We ran r2SCAN ΔSCF on r2SCAN+rVV10 geometries on an N atom (in C8H25MoN4; bonded to H, 2 C and Mo) of reacted Mo(NMe2)4 (turned into C8H25MoN4 (with H from the slab, on O)) on a-SiO2 functionalized with OH at 4.1 groups/nm² (coverage 0.69 per nm²) (remark: not checked against measurements; one small patch, and a learned potential made the glass; the surface is metastable, as it has a lower form; other products may be lower) and found that its core-level N 1s binding-energy shift (relative to N bonded to 2 C and Mo in gaseous Mo(NMe2)4) is 1.84 eV, its initial-state part of the N 1s shift (relative to N bonded to 2 C and Mo in gaseous Mo(NMe2)4) is 1.69 eV and its final-state (screening) part of the N 1s shift (relative to N bonded to 2 C and Mo in gaseous Mo(NMe2)4) is 0.15 eV.
We ran HSE06 ΔSCF on r2SCAN geometries on the C_N–C_Si center in beta-Si3N4 (charge +3, on the N site with 3 Si at 1.73 to 1.74 Å, atom: N with 1 C at 1.32 Å and 2 Si at 1.78 to 1.95 Å, 1.3 Å from the defect) (remark: such values missed their lab check) and found that its N 1s BE shift referenced to the same crystallographic site in the pristine host is 3.67 eV and its N 1s binding energy minus its site-averaged value in the defect-free lattice is 3.77 eV.
We ran PBEsol ΔSCF on HSE06 geometries on an N atom (bonded to 3 Si at 1.70 to 1.79 Å; 3.3 Å from the defect's centre; 3.7 Å into the amorphous Si3N4 from the interface) at an N vacancy (charge 0; spin moment 1 μB; 5.8 Å into the amorphous Si3N4 from the interface) in a stack of SiO2 on Si3N4 (remark: atoms' shifts narrowly missed their lab check; one small model of the interface; the mean of any spin-split line; atoms move off their sites) and found that its E_B − ⟨E_B⟩ for N 1s (average taken inside the amorphous Si3N4 without the defect) is -0.29 eV.